{"compound": "hexagonal Li2Pd3Sr", "space_group": "P6/mmm, no. 191", "method": "PET-OMat-S (machine-learned potential)", "remark": "without LO-TO splitting", "highest-frequency Γ mode without LO–TO splitting [cm^-1]": 440}
{"compound": "NaBaCdP", "space_group": "P4/nmm", "method": "PET-OMat-S (machine-learned potential)", "remark": "without LO-TO splitting", "highest-frequency Γ mode without LO–TO splitting [cm^-1]": 200}
{"compound": "monoclinic MgSn3Sr2", "space_group": "Cm, no. 8", "method": "GGA-PBEsol", "remark": "without LO-TO splitting", "highest-frequency Γ mode without LO–TO splitting [cm^-1]": 234}
{"compound": "tetragonal Hg2LiTe4Tl", "space_group": "I-42m, no. 121", "method": "r2SCAN meta-GGA", "remark": "without LO-TO splitting", "highest-frequency Γ mode without LO–TO splitting [cm^-1]": 318}
{"compound": "rhombohedral Co3GaLa2", "space_group": "R-3m, no. 166", "method": "MACE-MPA-0 (machine-learned potential)", "remark": "without LO-TO splitting", "highest-frequency Γ mode without LO–TO splitting [cm^-1]": 220}
{"compound": "ZrFe2Sn", "space_group": "Fm-3m", "method": "WC", "remark": "without LO-TO splitting", "highest-frequency Γ mode without LO–TO splitting [cm^-1]": 242}
{"compound": "hexagonal As2CoZr2", "space_group": "P63/mmc, no. 194", "method": "HSE06 hybrid DFT", "remark": "without LO-TO splitting", "highest-frequency Γ mode without LO–TO splitting [cm^-1]": 303}
{"compound": "cubic Co2TiZr", "space_group": "Fm-3m, no. 225", "method": "N12", "remark": "without LO-TO splitting", "highest-frequency Γ mode without LO–TO splitting [cm^-1]": 256}
{"compound": "tetragonal CuIn4La2Pd3", "space_group": "P-4m2, no. 115", "method": "PET-OMAD-S (machine-learned potential)", "remark": "without LO-TO splitting", "highest-frequency Γ mode without LO–TO splitting [cm^-1]": 205}
{"compound": "trigonal Ba2O3Zn", "space_group": "P-3m1, no. 164", "method": "SevenNet-0+D3(BJ) (machine-learned potential)", "remark": "without LO-TO splitting", "highest-frequency Γ mode without LO–TO splitting [cm^-1]": 413}
{"compound": "hexagonal Ca4CuPdZn2", "space_group": "P-6m2, no. 187", "method": "r²SCAN+D3(BJ)", "remark": "without LO-TO splitting", "highest-frequency Γ mode without LO–TO splitting [cm^-1]": 229}
{"compound": "orthorhombic AlGaN5Sc3", "space_group": "Imm2, no. 44", "method": "PET-MAD-S 1.6 (machine-learned potential)", "remark": "without LO-TO splitting", "highest-frequency Γ mode without LO–TO splitting [cm^-1]": 723}
{"compound": "rhombohedral Cd4SnTe5", "space_group": "R-3m, no. 166", "method": "PET-OMat-S (machine-learned potential)", "remark": "without LO-TO splitting", "highest-frequency Γ mode without LO–TO splitting [cm^-1]": 130}
{"compound": "NbW4", "space_group": "I4/m", "method": "PET-OMat-S (machine-learned potential)", "remark": "without LO-TO splitting", "highest-frequency Γ mode without LO–TO splitting [cm^-1]": 251}
{"compound": "cubic Cs2F6LiN", "space_group": "Fm-3m, no. 225", "system": "at 9 GPa", "method": "r2SCAN meta-GGA", "remark": "without LO-TO splitting", "highest-frequency Γ mode without LO–TO splitting [cm^-1]": 473}
{"compound": "Zn3AsCl2Br", "space_group": "Pm", "method": "MACE-MPA-0 (machine-learned potential)", "remark": "without LO-TO splitting", "highest-frequency Γ mode without LO–TO splitting [cm^-1]": 261}